DFT results

At the PBEsol level, Ba2RuPbO6 (P4/mmm) shows a ΔEf of -1.77 eV per atom.
According to PBE+D3(BJ), GeSSe (P3m1) (-2.4% (0001) biaxial strain, out-of-plane dimension fixed) has a lowest zone-center optical phonon frequency (negative if imaginary) of 130.1 cm^-1.
When Na3Sb (hP8, P63/mmc) at ambient pressure is measured, a = 5.37 Å. When Na3Sb (hexagonal, P63/mmc) at ambient pressure is measured, the density is 2.67 g/cm³ (calculated from crystal structure). At the r2SCAN level, Na3As-type Na₃Sb (pressure: 0.5 GPa) shows a cell parameter a of 5.277 Å, a unit-cell parameter c of 9.397 Å, a density ρ of 2.795 g cm⁻³, an avg. NN distance rNN of 3.085 Å, a minimum distance from Sb to its nearest neighbors of 3.047 Å and a maximum first-shell bond length around antimony of 3.429 Å.
According to PBEsol, Mg₂SiO₄ (P3̄m1) (uniaxially strained by +1% along [0001]) has a mean transverse strain ε_trans of -0.242 %.
At the PBE+D3(BJ) level, ReSeTe (R3m) shows a mean atomic volume of 21.3 Å³/atom.
At the MACE-MPA-0 (machine-learned potential) level, LiSbS₂ (P3m1) shows a stiffness matrix element C11 of 39.80 GPa, a stiffness matrix element C12 of 45.20 GPa, a stiffness matrix element C13 of 20.81 GPa, a stiffness matrix element C33 of 40.03 GPa and a stiffness matrix element C44 of 11.48 GPa.
At the PBE+D3(BJ) level, YMoSe₃ (P3m1) (+1.5% strain along the [112̄0] axis, no transverse cell relaxation) shows a magnetization M of 0.26 Bohr magnetons per atom.
At the LAK level, L12 Fe₃Ga (uniaxially strained by -1.6% along [001]) shows a magnetization M of 1.88 Bohr magnetons per atom.
At the PW91 level, TaNbN2 (Imm2) shows a mean atomic volume of 11.0 Å³/atom.
At the PBEsol level, GaBi (F-43m) (on the lattice of GaSb) (remark: doubtful) shows a density of states within about 0.2 eV of the Fermi energy of 0.069 states/eV per atom.
According to LAK, K₂GeBr₆ (P4/mnc) (remark: doubtful: it includes the strain energy of another functional's geometry) has a ΔEf of -1.36 eV per atom.
At the PBEsol level, MnFeAlAs (P2₁) (+2% strain along the [100] axis, no transverse cell relaxation) shows a magnetization M of 0.79 Bohr magnetons per atom.
At the PBE level, Ga4AlP5 (Cm) shows a mean atomic volume of 20.9 Å³/atom.
According to PBEsol, BaLaBiCl₈ (C2) (uniaxially strained by +2% along [010]) (remark: doubtful) has a CBM effective mass of 1.13 m0.
According to PBE+D3(BJ), NbW₂MoSe₈ (Pmm2) (under biaxial strain of -2.25% in the (010) plane) has a maximum first-shell bond length around molybdenum of 2.526 Å and a relative change in the (010) interplanar spacing of 0.911 %.
At the PBE level, AgZnF₃ (Cmcm) (pressure: 16 GPa) shows a cell parameter a of 2.970 Å, a lattice parameter b of 9.853 Å, a unit-cell parameter c of 7.651 Å, a density ρ of 6.829 g cm⁻³, an avg. NN distance rNN of 2.090 Å and a mean distance d_avg of the 6 nearest atoms from the Ag site of 2.471 Å.
According to PBE, HfZrTiGeO₈ (I4̄) (remark: doubtful: it includes the strain energy of another functional's geometry) has a ΔEf of -2.89 eV per atom.
At the PET-OMat-S (machine-learned potential) level, La₂TiVO₆ (Fm3̄m) shows a mean atomic volume of 12.5 Å³/atom.
At the PBE+D3 level, Laves phase RbBi₂ shows a mean atomic volume of 37.7 Å³/atom.
According to PBE, ZrCu (Pm3̄m) (+1.5% (001) biaxial strain, out-of-plane dimension fixed) has a density of states within about 0.2 eV of the Fermi energy of 1.453 states/eV per atom, a mean Fermi speed of 2.807 10⁵ m/s and an E(ε) − E(0) of 4.141 meV atom⁻¹.
According to SCAN, LiFe₂ZnAs₂ (P4mm) (uniaxially strained by +2% along [001]) has a density of states within about 0.2 eV of the Fermi energy of 0.520 states/eV per atom.
At the PBEsol level, TiNb3Al2C2 (P3m1) shows a density of states within about 0.2 eV of the Fermi energy of 0.380 states/eV per atom.
At the SCAN level, BAl₂As₂Sb (Imm2) shows a calculated direct gap Eg,dir of 1.667 eV.
At the PBE level, Pb₄Al₂TaNbO₁₂ (I4/mmm) shows a mean atomic volume of 12.5 Å³/atom.